Calculations on Sr₂MgPd₄Sb₃ [P4̄m2] ((100) biaxial strain, ε = +2.4%) with r2SCAN yield a lattice parameter c of 11.08 Å, a crystallographic density Dx of 7.010 g/cm^3, a nearest-neighbor distance averaged over all atoms of 2.832 Å, a distance from palladium to the closest atom in its first coordination shell of 2.666 Å, a largest Pd–ligand distance in the first coordination shell of 2.746 Å and an ε⊥ (normal to the (100) plane) of -1.925 %.
Calculations on MnFe4Pd2Ni [P4/mmm] (-1.2% uniaxial strain along [100]) with r2SCAN yield a lattice parameter c of 14.70 Å, a crystallographic density Dx of 8.828 g/cm^3, a nearest-neighbor distance averaged over all atoms of 2.590 Å, a distance from nickel to the closest atom in its first coordination shell of 2.512 Å, a largest Ni–ligand distance in the first coordination shell of 2.667 Å and an avg. transverse strain εT of 0.320 %.
Calculations on ordered Cd₀.₁₂₅Hg₀.₃₇₅Zn₀.₅Se [P3m1] ((101̄0) biaxial strain, ε = -1.6%) with r2SCAN yield a lattice parameter c of 27.14 Å, a crystallographic density Dx of 6.536 g/cm^3, a nearest-neighbor distance averaged over all atoms of 2.507 Å, a distance from mercury to the closest atom in its first coordination shell of 2.613 Å, a largest Hg–ligand distance in the first coordination shell of 2.629 Å and an ε⊥ (normal to the (101̄0) plane) of 1.694 %.
Calculations on MnCu3Zn4 [P4/mmm] (-1.5% biaxial strain in the (100) plane) with PBEsol yield a lattice parameter c of 13.45 Å, a crystallographic density Dx of 8.586 g/cm^3, a nearest-neighbor distance averaged over all atoms of 2.540 Å, a distance from zinc to the closest atom in its first coordination shell of 2.534 Å, a largest Zn–ligand distance in the first coordination shell of 2.744 Å and an ε⊥ (normal to the (100) plane) of 1.671 %.
With r2SCAN, we obtain for Co₂AlSn₂ [P3̄m1] ((101̄0) biaxial strain, ε = -1%) a lattice parameter c of 5.175 Å, a crystallographic density Dx of 8.121 g/cm^3, a nearest-neighbor distance averaged over all atoms of 2.519 Å, a distance from tin to the closest atom in its first coordination shell of 2.519 Å, a largest Sn–ligand distance in the first coordination shell of 3.003 Å and an ε⊥ (normal to the (101̄0) plane) of 0.845 %.
Calculations on RuPt₂AgCu₄ [R3̄m] ((112̄0) biaxial strain, ε = +1%) with PBEsol yield a lattice parameter c of 20.79 Å, a crystallographic density Dx of 13.27 g/cm^3, a nearest-neighbor distance averaged over all atoms of 2.563 Å, a distance from platinum to the closest atom in its first coordination shell of 2.550 Å, a largest Pt–ligand distance in the first coordination shell of 3.036 Å and an ε⊥ (normal to the (112̄0) plane) of -0.847 %.
Calculations on MgLa2Cu3Al4 [P-4m2] (-2.4% biaxial strain in the (100) plane) with r2SCAN yield a lattice parameter c of 10.45 Å, a crystallographic density Dx of 5.174 g/cm^3, a nearest-neighbor distance averaged over all atoms of 2.630 Å, a distance from aluminum to the closest atom in its first coordination shell of 2.400 Å, a largest Al–ligand distance in the first coordination shell of 2.685 Å and an ε⊥ (normal to the (100) plane) of 1.854 %.
With PBEsol, we obtain for GdNi₂P₂ [I4/mmm] (-0.8% [100] uniaxial strain) a lattice parameter c of 9.350 Å, a crystallographic density Dx of 8.128 g/cm^3, a nearest-neighbor distance averaged over all atoms of 2.387 Å, a distance from nickel to the closest atom in its first coordination shell of 2.246 Å, a largest Ni–ligand distance in the first coordination shell of 2.258 Å and an avg. transverse strain εT of 0.200 %.